formula, space group, system, theory, result
Cs2TaF2Br4, C2/m, -, r²SCAN, lattice parameter a 10.17 Å; lattice parameter b 10.86 Å; unit-cell parameter c 7.383 Å; D_calc 4.436 g/cc; average distance from each atom to its closest neighbor 2.529 Å; β (conventional cell) 132.4 deg
SrMgAgZn (11-20), "R3m, no. 160", t_film = 9.3 Å, r²SCAN, E_surf 0.77 J m⁻²
PbCd3S4, Cm, -, r²SCAN, direction-averaged hole mass m_h (harmonic mean) 0.927 m0
Sc2Rh4InAl, "P4/mmm, no. 123", -, PBEsol+DMFT, largest long-lived d-shell local moment in the paramagnetic state 0.012 μ_B; highest instantaneous on-site magnetic moment of the d electrons 1.164 μ_B; m*/m_band 1.052